DFT results

* otherwise hydrogen-covered silicon (001)-(2×1) surface with SB steps in the rebonded configuration, reaction SiH3CH3(g) → SiH2CH3* + H* (dissociative adsorption) at two neighbouring rebonded atoms at a step's foot (bare Ge and bare Ge), 4.73 nm² cell: HSE06-D3(BJ)//r2SCAN+rVV10 (remark: not checked against measurements) adsorption energy before reaction (negative if bound) -0.60 eV, reaction energy (from the separated reactants to the product) -2.19 eV
* α-cristobalite SiO2(101) with 4.9 single silanols per nm², reaction O-Ru(EtCp)* + H2O → O-Ru(OH)* + EtCpH (co-reactant's ligand exchange; following O-H* + Ru(EtCp)(dmpd) → O-Ru(EtCp)* + Hdmpd; the grafted Ru is bonded to one O and one OH of the surface; dmpd = 2,4-dimethylpentadienyl), 1.63 nm² cell: ωB97M-V//r2SCAN+rVV10 with a CCSD(T) cluster correction (remark: not checked against measurements) adsorption energy before reaction (negative if bound) -0.84 eV, reaction energy (from the separated reactants to the adsorbed products, before desorption) 0.18 eV